Calculated properties

Q: What does r2SCAN ΔSCF on HSE06 geometries give for an O atom (bonded to 3 Al at 1.82 to 1.95 Å; 5.2 Å from the defect's centre; 3.3 Å into the amorphous Al2O3 from the interface at the Ga face (0001) of Al0.25Ga0.75N) at an O vacancy (charge +2; 4.8 Å into the amorphous Al2O3 from the interface at the Ga face (0001) of Al0.25Ga0.75N) in a stack of (0001) Al₀.₂₅Ga₀.₇₅N capped with Al₂O₃ (remark: atoms' shifts narrowly missed their lab check; one small model of the interface; the glass has partly ordered; includes a wider rearrangement of the stack)?
A: The O 1s binding energy shift with respect to the same atom without the defect is 1.21 eV.

Q: What does r2SCAN-D4/SMD//B3LYP-D4 give for the reaction of Ge(OH)₃-OH with HCl in water that breaks the Ge-O bond (3 extra explicit H2O, [preassociated etchant] = 1 M, associative mechanism) (remark: this method missed its lab check)?
A: The effective activation Gibbs energy at 25 °C (maximum rise above the lowest preceding minimum, reactants included) is 24.7 kJ/mol and the decadic logarithm of the Eyring–Polanyi rate per bond in s⁻¹ at 25 °C with the pre-formed etchant complex at 1 mol dm⁻³ is 8.5.

Q: What does transition-state theory on rev-vdW-DF2//r2SCAN+rVV10 give for the reaction MoCl5 → MoCl4* + Cl* at a full inhibitor layer of benzenethiol (bound by PhSH → C6H5* + S* + ½ H2; 2.0 per nm²), less one molecule per cell, on clean molybdenum (110) surface (1.54 nm² surface unit cell, gas-phase pressure of 10 Pa) (remark: not checked against measurements; from a constrained structure, not a true saddle; with estimated vibrations)?
A: The Ea(from adsorbed state, 400 °C) in the Arrhenius rate law is 0.04 eV, the base-10 logarithm of the unimolecular rate constant from the adsorbed state in s⁻¹ at 400 °C is 12.9 and the log10 of forward reaction events per site per second at 400 °C, disregarding the reverse reaction is 4.1.

Q: What does ωB97M-V/SMD//B3LYP-D4 give for Si-Ge bond oxidation by HO₂⁻(aq) (Si(OSiH₃)₃-GeH₃ cluster, model for SiGe under native oxide) (3 additional explicit water molecules, 1 M etchant, stepwise oxidation) (remark: this method missed its lab check)?
A: The electronic energy of the reactant complex relative to the isolated reactants is -30.3 kJ/mol, the electronic energy change on forming the intermediate adduct from the isolated reactants is -84.6 kJ/mol, the electronic energy of the second transition state relative to the separated reactants (Ge-O forms, Si-Ge breaks, O-O breaks and H transfer) is -37.2 kJ/mol and the electronic energy ΔE of the product complex referenced to the free reactants is -542.2 kJ/mol.

Task: estimate the r²SCAN result for polar o-HfO₂ with 6.25% of the cations replaced by Ti (film orientation (001), biaxial strain 0%, alloy model: one Hf₃₀Ti₂O₆₄ SQS, domain state: single, tensor axes: 1 = long axis, 3 = P direction from the fluorite reference) (remark: not checked against measurements).
Answer: second-order elastic constant C44 93 GPa, second-order elastic constant C55 81 GPa and second-order elastic constant C66 130 GPa

Task: estimate the PBEsol on HSE06 geometries result for a vacancy of Si in α-quartz SiO2 in P3221 (charge -3, spin 1/2, about C1 symmetry, nucleus: O with 2 Si at 1.61 to 1.62 Å, part of the defect, 3.55 Å from the atom with the most spin) (remark: HSE06, which gave the structure, may spread the hole too far).
Answer: ¹⁷O isotropic hyperfine coupling constant 0.09 MHz, ¹⁷O anisotropic HFCC A_aniso (A∥ = A_iso + 2A_aniso) -0.18 MHz, ¹⁷O quadrupolar coupling constant CQ -5.74 MHz and ∫(ρ↑ − ρ↓) dV over the atom's Voronoi cell 0.000 electrons

Task: estimate the PBEsol on r2SCAN+rVV10 geometries result for a short-circuited capacitor of tetragonal P4mm KNbO₃(001) with Ir-terminated IrAl(001) electrodes (single-domain NbO₂-terminated slab, 17 cation layers thick, CsCl-type IrAl constrained to the slab's in-plane lattice, abrupt contacts) (remark: the same calculation in r2SCAN+rVV10 missed its lab check; the electrode is strained by up to 6.1%; sensitive to the k-mesh; carriers spilled into the film in r2SCAN+rVV10, so barriers and fields reflect a pinned band edge, not the interface; includes any change in the interface's bonding).
Answer: ΔφBn on switching P from pointing toward the electrode to pointing away from it 0.61 eV

Task: estimate the GGA-PBEsol result for the band of the antisymmetric C-H stretch of CH2 bonded to C and N (2 modes per cell) at the reacting site after the step O-H* + Hf(NEtMe)4 → O-Hf(NEtMe)3* + HNEtMe on Ge(100)-2×1 saturated with one OH and one H per dimer (OH groups aligned on one side of the row) (cell covering 1.3 square nanometres) (remark: not checked against measurements; the product may have lower forms).
Answer: per-cell infrared absorption intensity for light polarized normal to the surface 59 km/mol

Task: estimate the ωB97M-V//ωB97X-D3(BJ) result for gaseous SiCl(NH2)2 (name: diamidochlorosilicon).
Answer: Si 3p contribution to the orbital from which the electron is removed in vertical ionisation 35 %, Si 3s contribution to the orbital from which the electron is removed in vertical ionisation 23 %, N 2p contribution to the orbital from which the electron is removed in vertical ionisation 18 %, Cl 3p contribution to the orbital from which the electron is removed in vertical ionisation 12 %, fraction of the vertically ionized orbital outside the occupied free-atom shells 5 % and RMS radius of the vertically ionized orbital 1.8 Å

Task: estimate the PBE0-D3(BJ)/SMD//B3LYP-D4 result for Y-O bond breaking by OH⁻(aq) in Y₂O₃ modeled as an Y(OH)F(H₂O)-OY(OH)₂(H₂O) cluster (hydrolytic pathway, 1 M etchant, 3 added explicit waters) (remark: this method missed its lab check; includes the metal's uptake of water; the metal may hold too few waters; forms with a further bridge, which can be much lower, were left out).
Answer: ΔGRC relative to isolated reactants (T = 25 °C) -68.8 kJ/mol, transition-state Gibbs energy with respect to the separated reactants (Y–O scission, 25 °C) -37.1 kJ/mol and ΔG of the product complex vs. separated reactants (25 °C) -42.4 kJ/mol

Task: estimate the RPBE at r2SCAN's lattice result for P on Si's site next to interstitial C in 4H-SiC in P63mc (4H polytype, charge +1, Cs symmetry, local vibrational mode: the 2nd highest of 4, mainly a stretch of C-P) (remark: the ground state's spin is unsure).
Answer: harmonic frequency ω 1017 1/cm

Task: estimate the transition-state theory on rev-vdW-DF2//r2SCAN+rVV10 result for the etch step (*N)2(*NH)Si(SH) + H2O(g) → (*N)2(*NH)Si(OH) + H2S(g) (H2O replacing SH) on β-Si₃N₄(0001) surface with 6.0 NH₂ groups and 6.0 NH groups per nm² (computational cell spanning 1.50 nm² in the surface plane) (remark: r2SCAN+rVV10 missed its lab check on barriers; a higher saddle may lie on the way).
Answer: log10 of the elementary-step rate per free surface site in s⁻¹ from the gas at p = 1 Torr and T = 25 °C -20.8, log10 of the elementary-step rate per free surface site in s⁻¹ from the gas at p = 1 Torr and T = 250 °C -11.1, log10 of the elementary-step rate per free surface site in s⁻¹ from the gas at p = 1 Torr and T = 600 °C -5.9, log10 of the rate constant in s⁻¹ for reaction from the adsorbed state at 25 °C -16.7, log10 of the rate constant in s⁻¹ for reaction from the adsorbed state at 250 °C -4.7 and log10 of the rate constant in s⁻¹ for reaction from the adsorbed state at 600 °C 1.7

Task: estimate the ωB97M-V//ωB97X-D3(BJ) result for the gas-phase dissociation Mo(OMe)⁺ → Mo + OCH3⁺ (rearranged) (remark: not checked against measurements).
Answer: dissociation energy D_0 3.08 eV

Task: estimate the r2SCAN + transition-state theory with a kT/h prefactor result for dangling bond on a silicon atom with two nitrogen and one oxygen nearest neighbors, in the vicinity of the Si₂N₂O/Si(001) interface (3.4 Å into the amorphous Si2N2O from interface 2, total charge 0, reaction: Si-H + HF → Si-F + H2) (remark: one path at one site in one model; not checked against measurements).
Answer: decadic logarithm of the ZPVE-corrected rate constant of the reverse reaction in s⁻¹ at 125 °C -15.8 and decadic logarithm of the ZPVE-corrected rate constant of the reverse reaction in s⁻¹ at 400 °C -3.8

Task: estimate the PBE0-D3(BJ)//ωB97X-D3(BJ) result for the gas-phase EI fragmentation pathway GaCl₂(OH) + e⁻ → [GaCl₂]⁺ + OH + 2e⁻ (remark: not checked against measurements).
Answer: thermodynamic threshold (T = 0 K) 12.24 eV

Q: What does r²SCAN give for GaN (wurtzite), Be content 12.5% and Si content 12.5% of cation sites (fully relaxed, single Ga₃₆Be₆Si₆N₄₈ SQS) (remark: not checked against measurements)?
A: The longitudinal wave velocity along the c axis at constant electric displacement is 8.43 km s⁻¹.

Task: estimate the GGA-PBEsol result for the point defect Si_Co in hcp Co.
Answer: solute local moment -0.1 μB and difference in total spin moment between the defective and perfect supercells, M(defect) − M(perfect) -3.5 μB

Task: estimate the PBEsol + Boltzmann transport with a constant relaxation time result for delta-Ga in R3̄m (cell and coordinates from the r²SCAN meta-GGA) (remark: the same calculation in r2SCAN missed its lab check on Hall coefficients for a constant mean free path; the mean Hall coefficient's sign depends on the scattering that is assumed).
Answer: ordinary Hall coefficient for B ∥ a and ωcτ ≪ 1 at 295 K (RH < 0 for electrons) 0.543 ×10⁻¹⁰ m³/C, low-field ordinary Hall coefficient RH at 295 K for B ∥ c 1.41 ×10⁻¹⁰ m³/C and directional mean of the ordinary Hall coefficient for ωcτ ≪ 1 at 295 K (RH < 0 for electrons) 0.832 ×10⁻¹⁰ m³/C

Task: estimate the r2SCAN with HSE06 band edges result for the point defect S_O in B-Ta₂O₅ (4e Wyckoff site, 2 Ta neighbours, mean distance 1.91 Å) (remark: an unsure finite-size correction; the host's gap is unsure).
Answer: E(6+/0) - E_VBM 2.08 eV and E_CBM - E(6+/0) 2.66 eV

Task: estimate the PBE0-D3(BJ)//ωB97X-D3(BJ) result for vapor-phase AlH(OH₂) splitting into neutral AlH and H₂O fragments (remark: not checked against measurements; a structure keeps a stray imaginary mode).
Answer: ΔE_diss(0 K) 0.40 eV

Q: What does ωB97X-D3(BJ) give for gaseous In(EtCp)Me⁻ (singlet, rearranged, anion of: (ethylcyclopentadienyl)(methyl)indium)?
A: The Hirshfeld charge on In is 0.10 e.

Task: estimate the scalar-relativistic PBE0 result for an isolated neutral Si–Tc atom pair (energies in the center-of-mass system, classical scattering by the repulsive branch of the lowest state identified) (remark: not checked against measurements).
Answer: transport cross-section σtr at E = 100 eV 3.67 Å², transport cross-section σtr at E = 300 eV 2.24 Å², transport cross-section σtr at E = 1000 eV 1.11 Å² and transport cross-section σtr at E = 3000 eV 0.531 Å²

Task: estimate the GGA-PBEsol result for polar o-Hf₀.₅Zr₀.₅O₂ with 3.12% of the cations replaced by Ge (fully relaxed, single Zr₁₆Hf₁₅GeO₆₄ SQS) (remark: not checked against measurements).
Answer: average high-frequency dielectric constant ε∞ 5.32

Task: estimate the r2SCAN with HSE06 band edges result for the point defect Fᵢ in Si₂CN₄ in Aea2 (remark: a lower state may be missing).
Answer: q_min (lowest stable charge state) -1 e

Task: estimate the GGA-PBEsol result for ZB Ga₀.₇₅Sc₀.₂₅N containing 4.17% boron (cation basis) (fully relaxed, single Ga₃₄Sc₁₂B₂N₄₈ SQS) (remark: not checked against measurements).
Answer: cell length a 4.548 Å

Q: What does r2SCAN+rVV10 give for the reaction Li* + F* + 2 PMe3(g) → Li vacancy + LiF(PMe3)2(g) at a top Li atom (originally bonded to 5 F) on (100) facet of LiF (simulation cell with a 1.18 nm² cross-section parallel to the surface) (remark: not checked against measurements)?
A: The energy of the overall reaction per atom removed is 2.75 eV.

Q: What does scalar-relativistic MP2 give for an isolated pair of neutral Ni and Pd atoms (lowest electronic state found, head-on collision, by centre-of-mass energy) (remark: not checked against measurements)?
A: The minimum internuclear distance at a collision energy of 1 eV is 1.856 Å, the minimum internuclear distance at a collision energy of 3 eV is 1.749 Å, the minimum internuclear distance at a collision energy of 10 eV is 1.502 Å, the minimum internuclear distance at a collision energy of 30 eV is 1.287 Å, the minimum internuclear distance at a collision energy of 100 eV is 1.046 Å and the minimum internuclear distance at a collision energy of 300 eV is 0.820 Å.

Q: What does r2SCAN+rVV10 give for vacancy-compensated Ba-doped Pca2₁ HfO₂, Ba on 3.12% of cation sites and vacancies on 1.56% of O sites (+1% biaxially strained (111) film, disorder represented by a single Hf₃₁BaO₆₃ SQS, concerted polarization flip, polar and spacer layers exchanging roles)?
A: The mean anion shift relative to the cation sublattice is 0.527 Å and the average dynamical charge per anion along the switching path is -1.94 e.

Task: estimate the scalar-relativistic Hartree-Fock result for an isolated neutral K–Ru atom pair (lowest-lying state found, measured from the free-atom dissociation limit) (remark: not checked against measurements).
Answer: interaction energy ΔE_int at 1.2 Å 53.20 eV, interaction energy ΔE_int at 1.3 Å 36.47 eV, interaction energy ΔE_int at 1.4 Å 24.86 eV, interaction energy ΔE_int at 1.5 Å 17.11 eV, interaction energy ΔE_int at 1.6 Å 12.02 eV and interaction energy ΔE_int at 1.8 Å 6.539 eV

Task: estimate the CCSD(T)//ωB97X-D3(BJ) result for the gas-phase dissociative ionization e⁻ + TiEtCl3 → TiCl3⁺ + C2H5 + 2 e⁻ (remark: not checked against measurements; some of this molecule's thresholds have a large triples correction).
Answer: thermodynamic threshold (T = 0 K) 11.16 eV

Task: estimate the scalar-relativistic PBE0 result for an isolated neutral Sc–Ba atom pair (lowest state identified, spin-unrestricted SCF) (remark: unlike r2SCAN's).
Answer: 2M_S at R = 0.4 Å 3 and 2M_S at R = 2.2 Å 1

Q: What does r²SCAN give for F trapped at a vacancy of Al in OsAl in Pm3̄m (F adjacent to 2 Al, after one Os hops from its regular site into the Al vacancy) (remark: not checked against measurements; the lone vacancy reconstructs, with one Os atom moved from its own site to a site of Al)?
A: The Eb of interstitial F to the vacancy (no ZPE, Eb > 0 for attraction) is 3.29 eV and the vacancy trapping energy of interstitial fluorine with zero-point correction (positive when trapping is favorable) is 3.32 eV.